Computed values

- alpha-Al₂O₃ [R3̄c, No. 167], La-Cu pair (La_Al–Cuᵢ), charge +3, spin 1, about C1 symmetry, nucleus: O with 4 Al at 1.90 to 2.13 Å and 1 Cu at 1.92 Å, 1.92 Å from the atom with the most spin: HSE06 (remark: the sign means little, as η is near 1) quadrupolar coupling constant χ of oxygen-17 -3.46 MHz, nuclear quadrupole coupling asymmetry η 0.94